rev-vdW-DF2 predicts that TiH(NH)F adsorbed on TiN(100) exposing both N and Ti atoms has an internal Ti-H bond length of the adsorbate of 1.79 angstrom, an internal Ti-N bond length of the adsorbate of 1.82 angstrom and an internal N-H bond length of the adsorbate of 1.02 angstrom.
HSE06 on r2SCAN+rVV10 geometries gives Be-doped monoclinic ZrO$_2$ (P21/c) with Be on 3.12% of cation sites and charge-compensating vacancies on 1.56% of O sites (stress-free, one quasi-random Zr31BeO63 cell) (remark: not checked against measurements) an E − E_Pca2_1 of -68.6 meV per formula unit.
HSE06 hybrid DFT predicts that tetragonal (P42/nmc) ZrO$_2$ co-doped with Y on 6.25% and Ga on 6.25% of the cation sites, with compensating vacancies on 3.12% of the O sites (stress-free, one quasi-random Zr28Y2Ga2O62 cell) (remark: not checked against measurements) has a computed E$_{gap}$ (counting any defect levels) of 5.6 eV.
LC-ωPBE-D3(BJ)/SMD//B3LYP-D4 predicts that aqueous-phase scission of the hafnium–oxygen bond in Hf(OH)$_3$-OHf(OH)$_3$ (a molecular model for HfO$_2$) by the HF$_2$⁻ ion (no further explicit waters, etchant at 1 mol/L, a path on which the metal first binds the new group) (remark: this method missed its lab check; the change with temperature is unreliable; the metal has fewer neighbors than in many solids, so may react far more easily than its film; the metal may hold too few waters; with so few waters the separated reactants lie too high, so the etchant seems too reactive; ωB97M-V's barriers on metals are below measured ones; forms with a further bridge, which can be much lower, were left out) has a common logarithm of the transition-state theory (TST) rate per bond per second in 1 molar etchant at 80 °C of 3.8.
r2SCAN meta-GGA predicts that polar orthorhombic (Pca21) HfO$_2$ with Sr on 3.12% of the cation sites and compensating vacancies on 1.56% of the O sites ((001) film at -3% biaxial strain, one quasi-random Hf31SrO63 cell, single domain, axis 1 the long one and 3 along the polarization as counted from fluorite) (remark: not checked against measurements) has a stiffness tensor element c$_{44}$ of 99 GPa, a stiffness tensor element c$_{55}$ of 102 GPa and a stiffness tensor element c$_{66}$ of 147 GPa.
TASK gives an O vacancy near the interface of SiO$_2$ on the ±c polar faces of 4H-SiC (3.8 Å into the amorphous SiO2 from interface 2, the C face, (000-1), of 4H-SiC against SiO2, at a site bonded to 2 Si) (remark: one site in one model; the same calculation in HSE06 missed its lab check) a U_eff = E(q+1) + E(q−1) − 2E(q) at q = +1 of -1.47 eV.
r2SCAN meta-GGA predicts that an O atom (bonded to 1 In, 1 Ga and 2 Zn; 3.04 Å from the defect) at interstitial H (charge +1; as a hydroxyl; nearest metals Zn at 2.5 Å, Zn at 2.7 Å, In at 2.7 Å, Zn at 2.7 Å and Ga at 2.8 Å) in amorphous In-Ga-Zn-O (In:Ga:Zn = 1:3:6) (remark: not checked against measurements; a learned potential made the glass; includes a lasting rearrangement of the glass; without the cell's charged background, about 0.2 eV higher per unit of positive charge; with the core hole its sign may differ) has an O 1s BE shift (initial state only) vs. mean O BE of the defect-free film of 0.49 eV and a change in the atom's initial-state O 1s binding energy on introducing the defect of 0.29 eV.
r2SCAN+rVV10 predicts that a freestanding (011)-oriented monoclinic HfO$_2$ (P21/c) thin film with a thickness of 8 cation layers (with 3 NH3 taken up on each face per 37 Å² cell) (remark: the same calculation in HSE06 missed its lab check; sensitive to the arrangement of H; the k-mesh can miss a band edge) has a bulk-referenced ionization potential on the side with the higher vacuum level of 4.43 eV and a bulk-referenced IP of the surface with the lower vacuum energy of 4.31 eV.